Within r²SCAN+rVV10, LaSbSe (Imm2) is found to have an ε″ (interband, 3 eV) of 7.9 and an ε″ (interband, 5 eV) of 8.7.
Within r2SCAN, Sr3Mg3Zn8 (Immm) is found to have a resistivity–mean free path product along the worst axis of 23.3 ×10⁻¹⁶ Ω m².